DFT results

PBE+D3(BJ) run on Ca2P [R-3m] finished: density = 1.878 g/cm³, mean distance to the nearest neighbour = 2.810 Å, lattice constant a = 4.162 Å, lattice constant c = 19.64 Å, mean distance from the P site to its 6 nearest neighbours = 2.810 Å